Q: What does PET-MAD-S 1.6 (machine-learned potential) give for Sc5InN6 [P4/mmm] (-3% biaxial strain in the (001) plane)?
A: The mean atomic volume is 11.0 Å3/atom.

Q: What does r2SCAN give for Ti₃Cr₂C₂N₃ [I4mm] (same cell size and shape as Zr₃Cr₂C₂N₃)?
A: The average DOS within approximately ±0.2 eV of the Fermi level is 0.208 states/eV per atom, the spin polarization ratio near the Fermi energy is 5.72 % and the largest single-site spin moment (m_max) is 3.048 Bohr magnetons.

Task: estimate the MACE-MPA-0 (machine-learned potential) result for Ni9Al2Si [P4/mmm].
Answer: mean atomic volume 11.1 Å3/atom

Task: estimate the HSE06 result for NiGe [C2/m] ((001) plane strained biaxially by +1.5%, remaining dimensions unchanged).
Answer: calculated band gap Eg 0.00 eV

Task: estimate the PBEsol result for BaTa₂As₂O₁₁ [R-3m].
Answer: modulus of rigidity (Hill average) 45.14 GPa, Young's modulus (Voigt–Reuss–Hill average) 114.4 GPa, stiffness matrix element C11 185.7 GPa, stiffness matrix element C12 79.77 GPa and stiffness matrix element C13 39.38 GPa

Q: What does SevenNet-0+D3(BJ) (machine-learned potential) give for Ca₂ZnO₃ [P-3m1]?
A: The stiffness matrix element C44 is 46.39 GPa, the Poisson's ratio (Voigt–Reuss–Hill average) is 0.365, the longitudinal sound speed in the polycrystalline material is 6.348 km/s, the shear sound speed (polycrystalline) is 2.925 km/s and the θD from elastic constants is 425.1 K.

Q: What does WC give for Mn₂CuGaN [P4/mmm] (remark: not the ground state)?
A: The magnetic moment per atom is 1.14 μB per atom.

Q: What does r2SCAN give for Sr₄Sb₂Se [I4/mmm]?
A: The hole effective mass (harmonic mean over directions) is 0.345 m0.